First-principles data

When Sr$_2$Cu$_2$BiSb (C2/m) is calculated with HSE, the formation energy referenced to the P63/mmc phases of SrCuBi and SrCuSb is 1.166 meV/atom.